tetragonal BVO₄ (space group No. 141), with the lattice vectors of BTaO₄ / DSH / theoretical lowest direct bandgap: 2.213 eV